Computed values

Within r²SCAN, Fe on the Co site in Ta4RhCo (P4/mcc) (substituted fraction x = 1/4) is found to have a substitution energy E_sub of 0.62 eV.
Within PBEsol, a neutral Sb vacancy in PtSbS (P213) (24-atom cell, from the pure elements) is found to have a formation energy E_f of 2.00 eV.
Within HISS, the (110) surface of VRh (P4/mmm) (3.8 Å film) is found to have a WF of 4.56 eV.
Within r²SCAN, Ba2Ni3PdP8 (P-4m2) (remark: doubtful: the cell and its end members may not have kept one structure) is found to have a ΔH_mix relative to BaPd2P4 (I4/mmm) and BaNi2P4 (I4/mmm) of 7.397 meV per atom.
A neutral vacant Y site (site 2 of 2) in MgY3Pd2CuAl2 (Amm2) (36-atom simulation cell) was studied in r²SCAN, where its average outward displacement of the defect's nearest neighbors equals -0.079 Å and its largest atomic shift in the host crystal equals 0.241 Å.
Within PBEsol, ScMo2Fe9 (R-3m) is found to have a cell length a of 4.663 Å and a c-axis length of 22.86 Å.
Within HSE06, the (11-20) surface of trihafnium tetranitride (Hf3N4) (R-3m) (slab thickness = 6.8 Å) is found to have a calculated direct band gap of 2.217 eV. When bulk Hf3N4 (cubic (c-Hf3N4), I-43d) is measured, the band gap is 1.8 eV.
The (110) surface of VRh3Ga2 (P4/mmm) (6.0 Å film) was studied in r²SCAN, where its average DOS within approximately ±0.2 eV of the Fermi level equals 0.696 states/eV per atom.